Calculated properties

formula; symmetry; system; measured; functional; transverse speed of sound in a polycrystal [km/s]; elastic Debye temperature [K]
Hg₄TeS₃; P4̄3m; -; -; LDA; 1.341; 151.0
zinc-blende GaSb; F-43m; +2.25% uniaxial strain along [111]; unstrained GaSb (F-43m): transverse speed of sound 2.52 km/s, Debye temperature 266 K; GGA-PBEsol; 2.339; 251.8
Rb₃LiI₄; Pm3̄m; -; -; GGA-PBEsol; 1.272; 119.2
O3-NaRhO₂; R3̄m; (0001) in-plane biaxial strain of +2%; -; GGA-PBEsol; 3.442; 511.2
Y₄PS₃; Pm3̄m; -; -; PET-OMAD-S (machine-learned potential); 3.082; 372.3
YScP₂O₈; I4̄m2; -; -; PET-OMAD-S (machine-learned potential); 4.204; 624.1
Mg₃Lu₂Sc; P3̄m1; -; -; PET-OMAD-S (machine-learned potential); 2.071; 238.3
Li₂MgZnAs₂; P4̄m2; -; -; PET-OMAD-S (machine-learned potential); 3.105; 388.8
Mg₈Sn₃Ge; Pm3̄m; -; -; GGA-PBEsol; 2.872; 326.5
SrPbW₂O₈; I4̄; -; -; PET-OMAD-S (machine-learned potential); 1.880; 256.7
Zr2TaB6; R-3m; -; -; PET-OMAD-S (machine-learned potential); 4.987; 766.3
TiSiO₄; Cmmm; -; -; GGA-PBEsol; 5.959; 945.1